{"formula": "Pb2Cd3S3Te2", "sg": "R3m", "xc": "TASK", "harmonic mean of the directional hole effective masses [mₑ]": 0.388}
{"formula": "LaAuS2O", "sg": "P21", "xc": "DFT-PBEsol", "remark": "doubtful", "harmonic mean of the directional hole effective masses [mₑ]": 1.655}
{"formula": "Ca2BN2Cl", "sg": "R-3m", "xc": "DFT (LDA)", "remark": "doubtful", "harmonic mean of the directional hole effective masses [mₑ]": 3.810}
{"formula": "ordered CsSnBr1.5ClI0.5", "sg": "Amm2", "xc": "EV93", "harmonic mean of the directional hole effective masses [mₑ]": 0.152}
{"formula": "Au2SiS3", "sg": "Cmc21", "xc": "r2SCAN+D3(BJ)", "harmonic mean of the directional hole effective masses [mₑ]": 0.620}
{"formula": "ordered LiBeP0.5As0.5", "sg": "P4mm", "xc": "DFT-PBEsol", "harmonic mean of the directional hole effective masses [mₑ]": 0.315, "arithmetic mean of the Voigt and Reuss shear moduli [GPa]": 40.72, "VRH Young's modulus [GPa]": 99.76, "elastic tensor component C11 [GPa]": 169.2, "elastic tensor component C12 [GPa]": 6.41}
{"formula": "CsNaHgSe2", "sg": "I-4m2", "xc": "DFT-PBEsol", "harmonic mean of the directional hole effective masses [mₑ]": 0.240, "arithmetic mean of the Voigt and Reuss shear moduli [GPa]": 12.11, "VRH Young's modulus [GPa]": 30.61, "elastic tensor component C11 [GPa]": 47.80, "elastic tensor component C12 [GPa]": 11.77}
{"formula": "GaAl2As3", "sg": "C2221", "xc": "PBEsol+D3(BJ)", "harmonic mean of the directional hole effective masses [mₑ]": 0.197}
{"formula": "BaCdTiSe4", "sg": "P4/nbm", "xc": "DFT-PBEsol", "harmonic mean of the directional hole effective masses [mₑ]": 0.691, "arithmetic mean of the Voigt and Reuss shear moduli [GPa]": 12.83, "VRH Young's modulus [GPa]": 33.32, "elastic tensor component C11 [GPa]": 49.33, "elastic tensor component C12 [GPa]": 15.32}
{"formula": "BiSc3Te6", "sg": "R3m", "xc": "TASK", "harmonic mean of the directional hole effective masses [mₑ]": 0.631}
{"formula": "Ba3In2O5Se", "sg": "P4/mmm", "xc": "DFT-r2SCAN", "harmonic mean of the directional hole effective masses [mₑ]": 0.913}
{"formula": "CsRb2PF6", "sg": "R3", "xc": "DFT-PBEsol", "remark": "doubtful: two programs disagree under PBEsol", "harmonic mean of the directional hole effective masses [mₑ]": 6.097}
{"formula": "ordered Ba0.5Ca0.5F2", "sg": "I41/amd", "xc": "DFT-PBEsol", "remark": "doubtful", "harmonic mean of the directional hole effective masses [mₑ]": 3.064}
{"formula": "PbSc2GeO6", "sg": "R3", "xc": "optB88-vdW", "harmonic mean of the directional hole effective masses [mₑ]": 2.662}
{"formula": "Sn3AsO4F3", "sg": "R3", "xc": "vdW-DF2", "harmonic mean of the directional hole effective masses [mₑ]": 2.392}
{"formula": "AuAlS2", "sg": "P42/m", "xc": "DFT (LDA)", "harmonic mean of the directional hole effective masses [mₑ]": 0.576}
{"formula": "ordered CdTe0.75Se0.25", "sg": "P-43m", "xc": "SCAN", "harmonic mean of the directional hole effective masses [mₑ]": 0.182}
{"formula": "AgHfPO5", "sg": "C2/c", "xc": "DFT (LDA)", "remark": "doubtful", "harmonic mean of the directional hole effective masses [mₑ]": 3.512}
{"formula": "Al7P2As3Sb2", "sg": "R3m", "xc": "TASK", "harmonic mean of the directional hole effective masses [mₑ]": 0.312}
{"formula": "RbTaAs2", "sg": "I-42d", "xc": "TASK", "harmonic mean of the directional hole effective masses [mₑ]": 0.340}
{"formula": "BaSr2MgTe4", "sg": "Cmmm", "xc": "DFT-r2SCAN", "harmonic mean of the directional hole effective masses [mₑ]": 0.385}
{"formula": "CdZrN2", "sg": "R-3m", "xc": "DFT-r2SCAN", "remark": "doubtful", "harmonic mean of the directional hole effective masses [mₑ]": 0.616}
{"formula": "ordered Rb2NaAs0.5P0.5", "sg": "P-6m2", "xc": "DFT-r2SCAN", "harmonic mean of the directional hole effective masses [mₑ]": 1.011}
{"formula": "LuScTi2O7", "sg": "C2", "xc": "AM05", "remark": "doubtful", "harmonic mean of the directional hole effective masses [mₑ]": 1.753}
{"formula": "Cs2Cd2SnTe4", "sg": "C2/m", "xc": "DFT-PBEsol", "harmonic mean of the directional hole effective masses [mₑ]": 0.786, "arithmetic mean of the Voigt and Reuss shear moduli [GPa]": 12.26, "VRH Young's modulus [GPa]": 30.86, "isotropic Poisson ratio (VRH)": 0.259, "longitudinal sound speed in the polycrystalline material [km s⁻¹]": 2.591}
{"formula": "InGaAlAs3", "sg": "P3m1", "xc": "PBEsol+D3(BJ)", "harmonic mean of the directional hole effective masses [mₑ]": 0.087, "arithmetic mean of the Voigt and Reuss shear moduli [GPa]": 35.40, "VRH Young's modulus [GPa]": 91.01, "elastic tensor component C11 [GPa]": 123.6, "elastic tensor component C12 [GPa]": 46.18}
{"formula": "B7NP6", "sg": "I-4m2", "xc": "DFT-PBEsol", "harmonic mean of the directional hole effective masses [mₑ]": 0.315}
{"formula": "ordered Mg0.8Hg0.2Se0.2Te0.8", "sg": "I-4", "xc": "DFT-PBEsol", "harmonic mean of the directional hole effective masses [mₑ]": 0.399}
{"formula": "Ca3Zn5O8", "sg": "P3m1", "xc": "SOGGA", "harmonic mean of the directional hole effective masses [mₑ]": 1.158}
{"formula": "TlSbF6", "sg": "C2/m", "xc": "DFT-PBEsol", "remark": "doubtful", "harmonic mean of the directional hole effective masses [mₑ]": 1.721}
{"formula": "Ge2TiCl8", "sg": "C2/m", "xc": "TASK", "harmonic mean of the directional hole effective masses [mₑ]": 0.667}
{"formula": "Sr2MgBi2", "sg": "Cmc21", "xc": "DFT (LDA)", "harmonic mean of the directional hole effective masses [mₑ]": 0.765}